Calculated properties

formula, space group, system, method, remark, result
Y3Ag3SnS8, R-3m, n-type conduction, r²SCAN+SOC, "The undoped crystal's own electrons and holes change the coefficient by 10 μV/K or more up to 10¹⁹ per cm³ at 600 K and up to 10¹⁹ at 900 K, and the second set's often at heavier doping and lower temperature too. Those values hang on the gap, and on giving electrons and holes the same relaxation time. r2SCAN usually makes a gap too narrow. HSE06 gives these bands a gap of 1.05 eV", Seebeck coefficient at 600 K and a carrier concentration of 1e+18 cm⁻³ -206 μV/K; Seebeck coefficient at 600 K and a carrier concentration of 1e+19 cm⁻³ -331 μV/K; Seebeck coefficient at 600 K and a carrier concentration of 1e+20 cm⁻³ -164 μV/K; Seebeck coefficient at 600 K and a carrier concentration of 1e+21 cm⁻³ -30 μV/K
SrNi2V2O8, R-3, -, r²SCAN+U, -, F_vib(50 K) 69 meV/atom; F_vib(100 K) 68 meV/atom; F_vib(200 K) 58 meV/atom; F_vib(298 K) 40 meV/atom; F_vib(600 K) -49 meV/atom; F_vib(1000 K) -221 meV/atom
KNaZnO2, C2/c, -, r2SCAN, -, "highest lattice vibrational frequency 557 cm-1; ωLO,max at Γ 557 cm-1; arithmetic mean of the phonon frequencies 247 cm-1; TD derived from the average phonon frequency 473 K; largest gap in the vibrational density of states (VDOS) 10 cm-1; E_ZPE 45.9 meV/atom"
MgZnSn2As4, I-4, -, r²SCAN+rVV10, -, average on-site force constant of Mg 103 N/m; average on-site force constant of Zn 94 N/m; average on-site force constant of Sn 167 N/m; average on-site force constant of As 148 N/m
LaAs2, P2_1/c, valence-band holes, r²SCAN+SOC, "The undoped crystal's own electrons and holes change the coefficient by 10 μV/K or more up to 10¹⁸ per cm³ at 300 K, up to 10¹⁹ at 600 K and up to 10²⁰ at 900 K, and the second set's often at heavier doping and lower temperature too. Those values, of which some even have their sign reversed, hang on the gap, and on giving electrons and holes the same relaxation time. r2SCAN usually makes a gap too narrow. HSE06 gives these bands a gap of 0.37 eV", peak τ-scaled power factor σS²/τ at 300 K under the constraint abs(S) ≥ 100 μV K⁻¹ 6.9 ×10¹⁰ W/(m K² s)
Zn2Sn2As3P, C2, n-type conduction, HSE06+SOC, -, peak τ-scaled power factor σS²/τ at 300 K under the constraint abs(S) ≥ 100 μV K⁻¹ 0.97 ×10¹⁰ W/(m K² s)
MgZn2(AsO4)2, P2_1/c, at 600 K, r2SCAN, -, 50% quantile of the κL-weighted phonon frequency distribution for a 100 nm grain size 56 cm-1; 90% quantile of the κL-weighted phonon frequency distribution for a 100 nm grain size 286 cm-1
Ba2YRuO6, Fm-3m, -, r2SCAN, -, Ru–O nearest-neighbor distance 1.96 angstrom; Y–O nearest-neighbor distance 2.22 angstrom; Ba–O nearest-neighbor distance 2.96 angstrom
C8H12FeK2N12, R-3, -, r²SCAN and r²SCAN+rVV10, -, highest polar LO phonon frequency 3643 cm-1
beta-berlinite (AlPO4), -, -, r2SCAN, -, Kurtz–Perry effective second-harmonic generation coefficient dKP 0.00 pm/V; d_max for E(2ω) ∥ E(ω) 0.00 pm/V
Ba2CaAl2P4, C2/m, at 600 K, r²SCAN+rVV10, -, median mean free path Λ of thermal energy carriers 13 nm; median velocity of the phonons responsible for heat conduction 2.5 km s⁻¹; median τph (heat carriers) 5.8 ps
Sr5SnSe6, C2/m, at 300 K, r²SCAN+rVV10, -, median mean free path Λ of thermal energy carriers 15 nm; median velocity of the phonons responsible for heat conduction 2.0 km s⁻¹; median τph (heat carriers) 7.5 ps
Na3Sc(BO3)2, P21/c, at 300 K, r2SCAN, -, frequency at which the normalised accumulated lattice thermal conductivity reaches 50% 79 cm-1; frequency at which the normalised accumulated lattice thermal conductivity reaches 90% 380 cm-1
Mn2Al4Si5O18, Cccm, -, r²SCAN+U, -, Si–O nearest-neighbor distance 1.58 angstrom; Al–O nearest-neighbor distance 1.71 angstrom; Mn–O nearest-neighbor distance 2.20 angstrom
LiAlB14, Imma, -, r²SCAN+SOC, -, intrinsic thermopower at 900 K with a scattering rate proportional to the density of states -653 μV/K
Ag2CuTaTe4, P-42m, -, r²SCAN+rVV10, -, square root of the c-axis mean-square displacement (MSD) of Te at 298 K 0.123 angstrom; u_rms of Te perpendicular to c at 298 K 0.127 angstrom
La3AuO6, P2/m, n-type conduction, r²SCAN+SOC, -, Seebeck coefficient at 600 K and a carrier concentration of 1e+18 cm⁻³ -657 μV/K; Seebeck coefficient at 600 K and a carrier concentration of 1e+19 cm⁻³ -459 μV/K; Seebeck coefficient at 600 K and a carrier concentration of 1e+20 cm⁻³ -265 μV/K; Seebeck coefficient at 600 K and a carrier concentration of 1e+21 cm⁻³ -94 μV/K
BaAg2GeSe3S, P1, -, r²SCAN+rVV10, -, formation energy relative to the convex hull 3 meV/atom; E_coh per atom 3.84 eV/atom; density ρ 5.63 g cm⁻³
NdMnO3, Pnma, at 300 K, r²SCAN+U, -, lattice thermal conductivity κL 6.6 W/(m·K); lattice thermal conductivity without isotope scattering 6.6 W/(m·K); lattice thermal conductivity at a grain size of 100 nm 4.4 W/(m·K); lattice contribution to the thermal diffusivity 2.4 mm²/s; isochoric heat capacity per unit volume 2.76 MJ/(m³ K); heat-capacity-weighted anharmonic linewidth (% of frequency) 1.9
SrCuScSe2S, Cmcm, -, r2SCAN, -, per-axis rms displacement of Sr atoms from equilibrium at 298 K 0.103 angstrom; per-axis rms displacement of Cu atoms from equilibrium at 298 K 0.110 angstrom; per-axis rms displacement of Sc atoms from equilibrium at 298 K 0.089 angstrom; per-axis rms displacement of Se atoms from equilibrium at 298 K 0.087 angstrom; per-axis rms displacement of S atoms from equilibrium at 298 K 0.085 angstrom
CuAuAl2O4, P-6m2, -, r2SCAN, -, "highest lattice vibrational frequency 851 cm-1; ωLO,max at Γ 851 cm-1; arithmetic mean of the phonon frequencies 400 cm-1; TD derived from the average phonon frequency 767 K; largest gap in the vibrational density of states (VDOS) 0 cm-1; E_ZPE 74.4 meV/atom"
RbNd2CuS4, Cmcm, -, r2SCAN, -, strongest infrared line wavenumber 178 cm-1; maximum IR mode intensity 1120 km/mol; infrared intensity sum 3245 km/mol; highest polar LO phonon frequency 327 cm-1
KGd(CO3)2, C2/c, -, r2SCAN, -, dν/dP of the highest-wavenumber mode 4.7 cm-1/GPa; −d ln ω_max/d ln V 0.16; B0 52 GPa
BaPdSn3, I4mm, -, r2SCAN, -, average on-site force constant of Ba 56 N/m; average on-site force constant of Pd 102 N/m; average on-site force constant of Sn 88 N/m